When the (10-10) Fe3CrNb2 surface (P63/mmc) (4.2 Å thick) is calculated with r2SCAN meta-GGA (remark: doubtful), the D(E) averaged from about 0.2 eV below to about 0.2 eV above E_F is 0.904 states/eV per atom, the spin polarisation of the electronic states near the Fermi level is -57.75 % and the largest on-site spin moment is 2.896 μB.
When Co4RhTi5 (P4/mmm) is calculated with WC, the D(E) averaged from about 0.2 eV below to about 0.2 eV above E_F is 1.112 states/eV per atom, the spin polarisation of the electronic states near the Fermi level is 4.82 % and the largest on-site spin moment is 0.643 μB.
We ran r2SCAN meta-GGA on the (100) Al5CuNi2Ti2 surface (P4/mbm) (8.7 Å thick) and found that its D(E) averaged from about 0.2 eV below to about 0.2 eV above E_F is 0.619 states/eV per atom.
We ran optPBE-vdW on the (10-10) Zr3O surface (R-3c) (6.5 Å thick) and found that its D(E) averaged from about 0.2 eV below to about 0.2 eV above E_F is 0.779 states/eV per atom.
When the (100) In2PdIrBa surface (P4/nmm) (7.0 Å thick) is calculated with r2SCAN meta-GGA, the D(E) averaged from about 0.2 eV below to about 0.2 eV above E_F is 0.645 states/eV per atom.
When the (10-11) body-centered cubic vanadium surface (10.2 Å thick) is calculated with DFT (PBEsol), the D(E) averaged from about 0.2 eV below to about 0.2 eV above E_F is 1.618 states/eV per atom.
We ran HSE06 hybrid DFT on the (11-20) surface of 1T-PdSe2 (P-3m1) (5.6 Å film) and found that its D(E) averaged from about 0.2 eV below to about 0.2 eV above E_F is 0.260 states/eV per atom.
When the (110) SnAuYCa surface (F-43m) (7.8 Å thick) is calculated with DFT-LDA (remark: doubtful), the D(E) averaged from about 0.2 eV below to about 0.2 eV above E_F is 0.405 states/eV per atom.
We ran r2SCAN meta-GGA on the (110) AgScLa2 surface (P4mm) (10.0 Å thick) and found that its D(E) averaged from about 0.2 eV below to about 0.2 eV above E_F is 1.198 states/eV per atom.
When the (110) CoFe4Zr5 surface (P4/mmm) (6.6 Å thick) is calculated with r2SCAN meta-GGA (remark: doubtful), the D(E) averaged from about 0.2 eV below to about 0.2 eV above E_F is 0.933 states/eV per atom and the spin polarisation of the electronic states near the Fermi level is -40.74 %.
When InMgSrBa (F-43m) is calculated with HSE06 hybrid DFT, the D(E) averaged from about 0.2 eV below to about 0.2 eV above E_F is 0.697 states/eV per atom and the ⟨v_F⟩ is 4.683 10⁵ m/s.
When the (110) AlZnCoRh surface (F-43m) (6.2 Å thick) is calculated with DFT (PBEsol) (remark: doubtful), the D(E) averaged from about 0.2 eV below to about 0.2 eV above E_F is 0.971 states/eV per atom and the spin polarisation of the electronic states near the Fermi level is -49.41 %.
When the (010) Sc3SiTe2 surface (C2/m) (12.0 Å thick) is calculated with r2SCAN+SOC, the D(E) averaged from about 0.2 eV below to about 0.2 eV above E_F is 0.590 states/eV per atom.
When the (10-10) surface of BaSr2Ag6 (P6/mmm) (7.1 Å film) is calculated with r2SCAN meta-GGA, the D(E) averaged from about 0.2 eV below to about 0.2 eV above E_F is 0.350 states/eV per atom.
We ran MGGAC on Ga3NAsSb (Cm) and found that its D(E) averaged from about 0.2 eV below to about 0.2 eV above E_F is 0.069 states/eV per atom.
We ran DFT (PBEsol) on the (110) BiNbZr2 surface (P4/mmm) (12.9 Å thick) and found that its D(E) averaged from about 0.2 eV below to about 0.2 eV above E_F is 0.776 states/eV per atom.
When the (101) Ni5Pt surface (P4/mmm) (12.5 Å thick) is calculated with r2SCAN+rVV10, the D(E) averaged from about 0.2 eV below to about 0.2 eV above E_F is 0.949 states/eV per atom, the spin polarisation of the electronic states near the Fermi level is -65.11 % and the largest on-site spin moment is 0.985 μB.
We ran HSE06 hybrid DFT on the (11-20) AgAuSr surface (P-6m2) (7.1 Å thick) and found that its D(E) averaged from about 0.2 eV below to about 0.2 eV above E_F is 0.245 states/eV per atom.
We ran DFT (PBEsol) on the (311) L12 Pd3Fe surface (6.9 Å thick) and found that its D(E) averaged from about 0.2 eV below to about 0.2 eV above E_F is 0.835 states/eV per atom, its spin polarisation of the electronic states near the Fermi level is -43.07 % and its largest on-site spin moment is 3.328 μB.
When the (101) surface of CoCuSn4 (P4/mmm) (10.8 Å film) is calculated with r2SCAN meta-GGA, the D(E) averaged from about 0.2 eV below to about 0.2 eV above E_F is 0.465 states/eV per atom.
We ran DFT (PBEsol) on the (100) SnTi3 surface (I4/mmm) (6.0 Å thick) and found that its D(E) averaged from about 0.2 eV below to about 0.2 eV above E_F is 1.410 states/eV per atom.
When the (100) InIr2Nb2 surface (P4/mbm) (11.5 Å thick) is calculated with DFT (PBEsol), the D(E) averaged from about 0.2 eV below to about 0.2 eV above E_F is 0.804 states/eV per atom.
When the (11-20) FeTaB4 surface (P6/mmm) (6.2 Å thick) is calculated with r2SCAN+rVV10 (remark: doubtful: the cells may be in different spin or electronic states, so their differences needn't come from the stated change), the D(E) averaged from about 0.2 eV below to about 0.2 eV above E_F is 0.337 states/eV per atom.
We ran HISS on the (100) Ag5Au3 surface (I-4m2) (6.1 Å thick) and found that its D(E) averaged from about 0.2 eV below to about 0.2 eV above E_F is 0.293 states/eV per atom.
When the (101) PtTa2 surface (I4/mcm) (12.0 Å thick) is calculated with r2SCAN meta-GGA, the D(E) averaged from about 0.2 eV below to about 0.2 eV above E_F is 0.863 states/eV per atom.
We ran HSE06+D3(BJ) on a 2D slab of TaBSe (R-3m) (1 layer thick) and found that its D(E) averaged from about 0.2 eV below to about 0.2 eV above E_F is 0.155 states/eV per atom.
When the (11-20) AgBaSi surface (P63/mmc) (10.9 Å thick) is calculated with DFT (PBEsol), the D(E) averaged from about 0.2 eV below to about 0.2 eV above E_F is 0.867 states/eV per atom.
We ran rVV10+SOC on UB2C (Pmma) and found that its D(E) averaged from about 0.2 eV below to about 0.2 eV above E_F is 1.432 states/eV per atom.
When a 2D slab of AgNbTaS4 (P3m1) (2 layers thick) is calculated with MS-PBEl, the D(E) averaged from about 0.2 eV below to about 0.2 eV above E_F is 0.381 states/eV per atom.
We ran r2SCAN meta-GGA on the (10-10) Hf6Si2P surface (P-62m) (6.2 Å thick) and found that its D(E) averaged from about 0.2 eV below to about 0.2 eV above E_F is 1.058 states/eV per atom.
When the (001) PdRa2O3 surface (Immm) (13.5 Å thick) is calculated with DFT (PBEsol), the D(E) averaged from about 0.2 eV below to about 0.2 eV above E_F is 0.168 states/eV per atom.
When the (001) surface of Nb2Mo3Si10 (Fmmm) (11.4 Å film) is calculated with HSE06 hybrid DFT, the D(E) averaged from about 0.2 eV below to about 0.2 eV above E_F is 0.267 states/eV per atom.